DFT results

[DFT (r2SCAN)] monoclinic N₂Re(121̄) (P2₁/c): surface energy γ = 2.18 J/m^2
[DFT (r2SCAN)] Ba3Si4P6 (P21/m), (10-1) surface: surface energy γ = 0.59 J/m^2
[DFT (r2SCAN)] GdVO4 (I41/amd), (310) surface: surface energy γ = 0.77 J/m^2
[DFT (r2SCAN)] C40 Si₂Ta(112̄2): surface energy γ = 2.29 J/m^2
[r2SCAN+U] ilmenite-type MgMnO₃(0001): surface energy γ = 1.11 J/m^2
[DFT (r2SCAN)] AgCu2PS4 (Pmn21), (110) surface: surface energy γ = 0.23 J/m^2
[r2SCAN+rVV10] cubic GePb₃Te₄(100) (Pm3̄m): surface energy γ = 0.30 J/m^2
[DFT (r2SCAN)] orthorhombic CaO₃Sn(001): surface energy γ = 1.44 J/m^2